DFT results

With transition-state theory on rev-vdW-DF2//r2SCAN+rVV10, we obtain for the reaction O-H* + Hf(NMe2)4 → O-Hf(NMe2)3* + HNMe2 (Hf(NMe2)4 = tetrakis(dimethylamido)hafnium) at a full inhibitor layer of iodoethane (bound by EtI → C2H5* + I*; 1.7 per nm²) on a-HfO<sub>2</sub> slab with 6.7 surface OH per nm² (surface cell area 1.19 nm², p = 10 Pa) (remark: not checked against measurements; crowded by its periodic images; one patch of a glass that a learned potential made; other bonds change too; with estimated vibrations) a log10 of the net rate per site in s⁻¹ at 150 °C, for this reaction in the absence of competing ones of 4.1, a log10 of the net rate per site in s⁻¹ at 250 °C, for this reaction in the absence of competing ones of 4.1 and a log10 of the net rate per site in s⁻¹ at 350 °C, for this reaction in the absence of competing ones of 4.0. With transition-state theory on ωB97M-V//r2SCAN+rVV10, we obtain for the reaction MoOF3* + H2 → MoHF3(OH)* on amorphous TiO2 with 4.1 OH per nm², carrying the product of O-H* + MoOF4 → O-MoOF3* + HF (1.46 nm² cell, gas at 10 Pa) (remark: not checked against measurements; one patch of a glass that a learned potential made; the product can fall back, so it assumes a further step that takes 1 s; the reference surface relaxed to a lower form; with estimated vibrations) a log10 of the net rate per site in s⁻¹ at 150 °C, for this reaction in the absence of competing ones of -20.9, a log10 of the net rate per site in s⁻¹ at 250 °C, for this reaction in the absence of competing ones of -19.1, a log10 of the net rate per site in s⁻¹ at 350 °C, for this reaction in the absence of competing ones of -17.9 and a log10 of the net rate per site in s⁻¹ at 450 °C, for this reaction in the absence of competing ones of -17.1. Calculations on the reaction N-[C2H6ClSi]* + Ru(EtCp)2 → N-Ru(EtCp)* + [C2H6ClSi]EtCp (Ru(EtCp)2 = bis(ethylcyclopentadienyl)ruthenium) at a full inhibitor layer of dichlorodimethylsilane (bound by SiMe2Cl2 + H* → SiC2H6Cl* + HCl; 2.6 per nm²) on a-Si<sub>3</sub>N<sub>4</sub> with 4.3 NH<sub>2</sub>/nm² and 4.3 NH/nm² (surface cell area 1.16 nm², p = 10 Pa) with transition-state theory on r2SCAN+rVV10 (remark: not checked against measurements; from a constrained structure, not a true saddle; its edge-sharing tetrahedra may be unusually reactive; one patch of a glass that a learned potential made; the final products' energy is unknown; the slab has a lower form; with estimated vibrations) yield a log10 of the net rate per site in s⁻¹ at 150 °C, for this reaction in the absence of competing ones of -65.7, a log10 of the net rate per site in s⁻¹ at 250 °C, for this reaction in the absence of competing ones of -53.4 and a log10 of the net rate per site in s⁻¹ at 350 °C, for this reaction in the absence of competing ones of -45.0. Calculations on the reaction O-H* + MoCl5 → O-MoCl4* + HCl at a full inhibitor layer of CF3COOH (bound by CF3COOH + OH* → C2O2F3* + H2O; 3.4 per nm²), less one molecule per cell, on a-SiO<sub>2</sub> slab with 4.1 surface OH per nm² (surface cell area 1.45 nm², p = 10 Pa) with transition-state theory on rev-vdW-DF2//r2SCAN+rVV10 (remark: not checked against measurements; one patch of a glass that a learned potential made; the slab has a lower form; with estimated vibrations) yield a log10 of the net rate per site in s⁻¹ at 250 °C, for this reaction in the absence of competing ones of -5.7, a log10 of the net rate per site in s⁻¹ at 400 °C, for this reaction in the absence of competing ones of -4.7 and a log10 of the net rate per site in s⁻¹ at 550 °C, for this reaction in the absence of competing ones of -3.9. Calculations on the reaction [S]* + Hf(NMe2)4 → NMe2* + [S]Hf(NMe2)3* (Hf(NMe2)4 = tetrakis(dimethylamido)hafnium) at a full inhibitor layer of butanethiol (bound by BuSH → C4H9* + S* + ½ H2; 2.7 per nm²) on bare W(110) (1.48 nm² cell, gas at 10 Pa) with transition-state theory on r2SCAN+rVV10 (remark: not checked against measurements; from a constrained structure, not a true saddle; the product can fall back, so it assumes a further step that takes 1 s; the separated products may be too high; with estimated vibrations) yield a log10 of the net rate per site in s⁻¹ at 150 °C, for this reaction in the absence of competing ones of -18.3, a log10 of the net rate per site in s⁻¹ at 250 °C, for this reaction in the absence of competing ones of -18.6 and a log10 of the net rate per site in s⁻¹ at 350 °C, for this reaction in the absence of competing ones of -18.7. Calculations on the reaction O-H* + Ru(tmm)(CO)3 → O-Ru(CO)3(tmm·H)* (Ru(tmm)(CO)3 = tricarbonyl(trimethylenemethane)ruthenium) at a full inhibitor layer of aniline (bound by aniline + OH* → C6H6N* + H2O; 2.3 per nm²) on monoclinic ZrO<sub>2</sub>(-111), hydroxylated (4.5 bridging OH per nm²) (surface cell area 1.33 nm², p = 10 Pa) with transition-state theory on r2SCAN+rVV10 (remark: not checked against measurements; from a constrained structure, not a true saddle; the product can fall back, so it assumes a further step that takes 1 s; the true top may be higher; with estimated vibrations) yield a log10 of the net rate per site in s⁻¹ at 150 °C, for this reaction in the absence of competing ones of -15.6, a log10 of the net rate per site in s⁻¹ at 250 °C, for this reaction in the absence of competing ones of -15.2 and a log10 of the net rate per site in s⁻¹ at 350 °C, for this reaction in the absence of competing ones of -14.9. With transition-state theory on r2SCAN+rVV10, we obtain for the reaction Hf(NMe2)4 → C8H23HfN4* + H* (by C-H scission; Hf(NMe2)4 = tetrakis(dimethylamido)hafnium) on pristine Ru(0001) (surface cell area 1.01 nm², p = 10 Pa) (remark: this method missed its lab check on sticking probabilities; crowded by its periodic images) a log10 of the net rate per site in s⁻¹ at 150 °C, for this reaction in the absence of competing ones of 4.1, a log10 of the net rate per site in s⁻¹ at 250 °C, for this reaction in the absence of competing ones of 4.1, a log10 of the net rate per site in s⁻¹ at 350 °C, for this reaction in the absence of competing ones of 4.0 and a log10 of the net rate per site in s⁻¹ at 450 °C, for this reaction in the absence of competing ones of 4.0. With transition-state theory on optB88-vdW//r2SCAN+rVV10, we obtain for the reaction RuO4 → RuO3* + O* on disordered RuO2 layer on Ru(0001), with 3.8 OH per nm² (a model of ruthenium's native oxide) (1.57 nm² cell, gas at 10 Pa) (remark: r2SCAN+rVV10 missed its lab check on sticking probabilities; a structure isn't fully relaxed; includes a rearrangement of the surface; its electronic state is in doubt; one patch of a glass that a learned potential made; the product can fall back, so it assumes a further step that takes 1 s; with estimated vibrations) a log10 of the net rate per site in s⁻¹ at 150 °C, for this reaction in the absence of competing ones of -4.9, a log10 of the net rate per site in s⁻¹ at 250 °C, for this reaction in the absence of competing ones of -4.1, a log10 of the net rate per site in s⁻¹ at 350 °C, for this reaction in the absence of competing ones of -3.7 and a log10 of the net rate per site in s⁻¹ at 450 °C, for this reaction in the absence of competing ones of -4.9. With transition-state theory on r2SCAN+rVV10, we obtain for the reaction Hf(NMe2)4 → C8H23HfN4* + H* (by C-H scission, on the surface's metal atoms; Hf(NMe2)4 = tetrakis(dimethylamido)hafnium) at a full inhibitor layer of butanethiol (bound by BuSH → C4H9S* + ½ H2; 5.6 per nm²), less one molecule per cell, on bare TiN(100) (1.78 nm² cell, gas at 10 Pa) (remark: not checked against measurements; from a constrained structure, not a true saddle; its electronic state is in doubt; the final products' energy is unknown; the reference layer relaxed to a lower form; with estimated vibrations) a log10 of the net rate per site in s⁻¹ at 150 °C, for this reaction in the absence of competing ones of -39.5, a log10 of the net rate per site in s⁻¹ at 250 °C, for this reaction in the absence of competing ones of -33.4 and a log10 of the net rate per site in s⁻¹ at 350 °C, for this reaction in the absence of competing ones of -29.2. Calculations on the reaction O-H* + MoO2Cl2 → O-MoO2Cl* + HCl at a full inhibitor layer of isopropanol (bound by iPrOH + OH* → C3H7O* + H2O; 3.6 per nm²), less one molecule per cell, on amorphous Al2O3 with 7.2 OH per nm² (1.11 nm² cell, gas at 10 Pa) with transition-state theory on r2SCAN+rVV10 (remark: not checked against measurements; one patch of a glass that a learned potential made; the slab has a lower form; with estimated vibrations) yield a log10 of the net rate per site in s⁻¹ at 250 °C, for this reaction in the absence of competing ones of 0.9, a log10 of the net rate per site in s⁻¹ at 400 °C, for this reaction in the absence of competing ones of 0.5 and a log10 of the net rate per site in s⁻¹ at 550 °C, for this reaction in the absence of competing ones of 0.3. Calculations on the reaction Hf(MeCp)2Me(OMe) → Hf(MeCp)2Me* + OMe* (Hf(MeCp)2Me(OMe) = methoxo(methyl)bis(methylcyclopentadienyl)hafnium) on bare Mo(110) (1.12 nm² cell, gas at 10 Pa) with transition-state theory on r2SCAN+rVV10 (remark: this method missed its lab check on sticking probabilities; a higher saddle may lie on the way; crowded by its periodic images; other bonds change too; the adsorbed molecule has a nearly broken bond; the product can fall back, so it assumes a further step that takes 1 s) yield a log10 of the net rate per site in s⁻¹ at 150 °C, for this reaction in the absence of competing ones of 3.7, a log10 of the net rate per site in s⁻¹ at 250 °C, for this reaction in the absence of competing ones of 3.4, a log10 of the net rate per site in s⁻¹ at 350 °C, for this reaction in the absence of competing ones of 3.0 and a log10 of the net rate per site in s⁻¹ at 450 °C, for this reaction in the absence of competing ones of 2.8. Calculations on the reaction Ru(chd)(CO)3 → C9H7O3Ru* + H* (by C-H scission; Ru(chd)(CO)3 = tricarbonyl(1,3-cyclohexadiene)ruthenium) on pristine Pt(111) (surface cell area 1.07 nm², p = 10 Pa) with transition-state theory on rev-vdW-DF2//r2SCAN+rVV10 (remark: this method missed its lab check on sticking probabilities; assumes that the H is carried off; its electronic state is in doubt; other bonds change too; the adsorbed molecule has a nearly broken bond; with estimated vibrations) yield a log10 of the net rate per site in s⁻¹ at 150 °C, for this reaction in the absence of competing ones of 4.2, a log10 of the net rate per site in s⁻¹ at 250 °C, for this reaction in the absence of competing ones of 4.2, a log10 of the net rate per site in s⁻¹ at 350 °C, for this reaction in the absence of competing ones of 4.1 and a log10 of the net rate per site in s⁻¹ at 450 °C, for this reaction in the absence of competing ones of 4.1.